Computed values

α-quartz SiO2(0001) with 9.7 geminal silanols per nm², recoil ejection of H from the surface, kick along the outward normal to the H atom, which has 1 H-O bond to the surface and is outermost, 1.44 nm² cell at 0 K, one trajectory after a recoil of 7.591 eV | r2SCAN molecular dynamics | kinetic energy of H along the surface normal at t = 1.43 fs 6.99 eV | kinetic energy of H along the surface normal at t = 2.99 fs 4.77 eV | kinetic energy of H along the surface normal at t = 4.88 fs 2.35 eV | kinetic energy of H along the surface normal at t = 7.6 fs 1.00 eV | kinetic energy of H along the surface normal at t = 12.1 fs 0.47 eV | kinetic energy of H along the surface normal at t = 17.94 fs 0.35 eV
bare α-Al2O3(0001), Al atom (bonded to 3 Cl, and to 3 O of the surface) of intact adsorbed AlCl3, coverage 0.73 per nm² | r2SCAN+rVV10 | interatomic distance between bonded Al and Cl atoms 2.39 Å | closest Al–O contact distance to the surface 1.87 Å | distance from Al to the farthest surface O atom bonded to it 1.88 Å | height above the topmost non-hydrogen atom of the adsorbate-free surface 1.1 Å
InGaZnO4 in the amorphous state, O atom (bonded to 1 In, 1 Ga and 2 Zn; to 1 In and 2 Zn without the defect; 3.66 Å from the defect) at interstitial H (charge -1; as a hydroxyl; nearest metals Zn at 2.6 Å, Zn at 2.7 Å, In at 2.7 Å, Ga at 3.1 Å and Ga at 3.3 Å) | r²SCAN (remark: not checked against measurements; a learned potential made the glass; metals trap two of the electrons, and in HSE06 such forms are almost never as stable as charge +1; includes a lasting rearrangement of the glass; without the cell's charged background, about 0.2 eV higher per unit of positive charge; with the core hole its sign may differ) | O 1s binding energy shift in the initial-state approximation, relative to the O mean in the pristine film -0.20 eV | ΔEB(O 1s, initial state) with respect to the same site in the defect-free cell 0.30 eV
Ti [P63/mmc], B trapped at a vacancy, B next to 12 Ti, including the vacancy's formation, B taken from B2H6 with release of H2 | PBEsol on rescaled r2SCAN geometries (remark: not checked against measurements) | solution energy E_sol excluding zero-point energy 0.72 eV | ΔE_sol (with r2SCAN ZPE correction) 0.33 eV
2,2,6,6-tetramethyl-3,5-heptanedione (enol) adsorbed on hydroxylated monoclinic HfO2(-111), with 2.3 terminal OH and 2.3 bridging OH per nm², not dissociated, surface concentration 0.57E14 cm-2 | r2SCAN+rVV10 (remark: at best metastable, as a reacted form is lower in r2SCAN+rVV10) | shortest interfacial O-Hf bond, adsorbate O to substrate Hf 2.31 Å | shortest hydrogen bond (O-H···O), adsorbate H to acceptor 1.89 Å | largest adsorption-induced change in O-H bond length -0.029 Å | largest adsorption-induced change in C-O bond length 0.014 Å
bare Ru(0001), (cyclopentadienyl)tris(dimethylamido)hafnium adsorbed on a full inhibitor layer of hexanethiol (bound by HexSH → C6H13S* + ½ H2; 5.7 per nm²), less one molecule per cell,, 1.57 nm² cell | optB88-vdW//r2SCAN+rVV10 (remark: not checked against measurements) | molecular ΔE_ads (negative for binding) -0.99 eV
4H-SiC, pair made of a Si monovacancy and a P-for-Si substitution, 4H polytype, charge -1, spin 1, on the hexagonal site of Si and the quasi-cubic site of Si, about Cs symmetry, nucleus: Si with 4 C at 1.82 to 1.92 Å, 3.68 Å from the atom with the most spin | HSE06 (remark: the isotropic part lacks core polarization) | ²⁹Si A-tensor principal component of least magnitude 10.7 MHz | ²⁹Si A-tensor principal component of second-largest magnitude 10.8 MHz | ²⁹Si principal hyperfine coupling constant of largest magnitude 11.0 MHz
Ir [Fm-3m], relaxed [100] tensile loading at a fixed hydrostatic pressure of 8 GPa, with the pressurized crystal as the stress and strain reference | r²SCAN (remark: past the first instability in r2SCAN) | spacing of the Ir-Ir neighbours stretched most by the load at 12.5% strain in tension 2.837 Å | spacing of the Ir-Ir neighbours stretched most by the load at 15% strain in tension 2.867 Å | spacing of the Ir-Ir neighbours stretched most by the load at 17.5% strain in tension 2.897 Å | spacing of the Ir-Ir neighbours stretched most by the load at 20% strain in tension 2.929 Å | spacing of the Ir-Ir neighbours stretched most by the load at 22.5% strain in tension 2.961 Å | spacing of the Ir-Ir neighbours stretched most by the load at 25% strain in tension 2.994 Å
beta-Si3N4 [P63/m], Al on Si's site next to interstitial O, charge -1 | r²SCAN (remark: such values missed their lab check) | initial-state shift in N 1s core-electron binding energy (ΔCEBE) from its perfect-crystal value, for a single atom 1.5 Å from the defect center 1.13 eV | initial-state chemical shift of the N 1s binding energy with respect to the defect-free host, averaged over 2 atoms located 2.1 Å from the center of the defect -1.63 eV | initial-state chemical shift of the Si 2p binding energy with respect to the defect-free host, averaged over 2 atoms located 2.7 Å from the center of the defect -0.37 eV | initial-state shift in N 1s core-electron binding energy (ΔCEBE) from its perfect-crystal value, for a single atom 2.7 Å from the defect center -1.35 eV | initial-state shift in N 1s core-electron binding energy (ΔCEBE) from its perfect-crystal value, for a single atom 2.9 Å from the defect center -0.50 eV | initial-state shift in Si 2p core-electron binding energy (ΔCEBE) from its perfect-crystal value, for a single atom 2.9 Å from the defect center -0.79 eV
rhombohedral MoS2, interstitial As atom, best-case growth conditions for incorporation, μ_As = 0 eV with the elemental standard state as zero | r2SCAN+rVV10 with HSE06 band edges (remark: a lower state may be missing; an unsure finite-size correction; not checked against measurements) | defect formation energy ΔHD,q (q = +3, EF = EV) 2.99 eV
N at the Σ3 (112)[1-10] symmetric tilt grain boundary in fcc Rh, one solute atom per 0.71 nm² | r²SCAN (remark: only its sign was checked against measurements) | Rice-Wang change in cleavage work per impurity atom (negative when embrittling), impurity left in place on cleavage -1.02 eV | solute-induced change in work of separation, without solute migration to a more stable surface site -0.23 J m-2
dissociation of adsorbed SiBr2I2 into SiBr2I* and I* on Si-terminated NbSi2(10-12) | rev-vdW-DF2 (remark: not checked against measurements) | surface reaction energy ΔE, each adsorbate in its own cell -1.68 eV
NiSi [Pnma], randomly placed Pt atoms on Ni sites, 12.0 per 100 lattice sites, or 24% of the Ni sites | PBEsol | g(EF), electronic density of states per atom at the Fermi level 0.28 states/(eV atom)
loss of one Br atom from adsorbed MoO2Br2 to the Mo(110) surface, leaving MoO2Br* and Br*, at a NH precoverage of 7.1 per nm², surface cell area 1.12 nm² | rev-vdW-DF2 (remark: the layer has a lower arrangement that the search missed; the layer rearranges into a higher form than its reference, and a lower one may exist; the search may have missed a lower arrangement of the layer) | Mo-Br bond length in the transition state (breaking bond) 3.15 Å | magnitude of the imaginary vibrational wavenumber at the saddle point, slab kept rigid 49 1/cm | Q_ads^TS (Bader, net) -2.45 e | zero-point energy contribution to the forward activation barrier -0.01 eV
amorphous multicomponent oxide with In, Ga and Zn cations in a mole ratio of 1:1:2, Zn atom (bonded to 4 O at 1.93 to 2.09 Å), quenched structure 2, no defects | r²SCAN (remark: such values missed their lab check; a learned potential made the glass; the sign means little, as η is near 1) | ⁶⁷Zn NMR quadrupolar coupling parameter C_Q -15.6 MHz | electric-field-gradient (EFG) asymmetry η 0.95
Cu [Fm-3m], Ag-H pair (Ag on Cu's site and interstitial H), 108-site supercell, 4.00 Å apart, sharing 1 host neighbour, H beside 6 Cu | r²SCAN | shortest H-Cu interatomic distance 1.80 Å
the gas-phase dissociative electron attachment e⁻ + SiBr(NMe2) → SiBr⁻ + NMe2 | PBE0-D3(BJ)//ωB97X-D3(BJ) (remark: not checked against measurements) | thermochemical threshold at 0 K 2.43 eV
dissociation of adsorbed TiCl2 into TiCl* and Cl* on Al-terminated Al3Ti(110) | rev-vdW-DF2 | Ti-Cl bond length in the transition state (breaking bond) 3.15 Å | magnitude of the imaginary vibrational wavenumber at the saddle point, slab kept rigid 88 1/cm | Q_ads^TS (Bader, net) -0.38 e | zero-point energy contribution to the forward activation barrier -0.01 eV
gas-phase electron-impact dissociative ionization e + RuCl3Br → RuCl2Br⁺ + Cl + 2e | r2SCAN-D4//ωB97X-D3(BJ) (remark: not checked against measurements; a ground state's spin is unsure) | thermochemical threshold at 0 K 11.72 eV
Be-doped rock-salt MgO (2 Be replacing Mg in 16 formula units), SG Cm, 1 SQS cell, unstressed | r2SCAN+rVV10 (remark: not checked against measurements) | effective coordination number (ECoN) of Mg 5.9 | maximum displacement of magnesium atoms from their ideal sites 0.12 Å | maximum displacement of oxygen atoms from their ideal sites 0.20 Å
Si [P63/mmc], I1 stacking fault on (0001) | r²SCAN | normal displacement across the fault (positive for expansion) -0.027 Å
aqueous cleavage of the Si-F bond of Si(SiH3)3-F (a cluster model of silicon after a halogen's etch) by HO2⁻ (keeping its O-O bond), 3 additional explicit water molecules, 1 M etchant, associative mechanism | ωB97M-V/SMD//B3LYP-D4 (remark: this method missed its lab check; the change with temperature is unreliable) | free energy of activation ΔG_act (80 °C, max. rise from reactants or any prior minimum, even off-path) 43.2 kJ/mol | log10 k (Eyring, per bond, k in s⁻¹, 80 °C, 1 M etchant) 6.5